DFT results

Be2Zn2STe3 (space group Pmm2), at 1.5 GPa; GGA-PBEsol; electron effective mass 0.36 m_e
cubic CO2 (space group Pa-3, No. 205); r2SCAN-L; electron effective mass 0.74 m_e
CsRb2TcO4 (space group I-4); r2SCAN-L; electron effective mass 1.71 m_e
CaHfN2O8 (space group P-3); LDA+U (remark: doubtful); electron effective mass 3.99 m_e
monoclinic C8H18N2Te4 (space group C2/m, No. 12); rVV10; electron effective mass 1.22 m_e
monoclinic Ag2Cr2SnS6 (space group C2/c, No. 15); GGA-PBEsol; electron effective mass 0.79 m_e
triclinic Sr2Pb4O4BrCl3 (space group P1, No. 1); rev-vdW-DF2; electron effective mass 0.55 m_e
monoclinic Sr2HfSe4 (space group P2_1/m, No. 11); HSE06; electron effective mass 0.58 m_e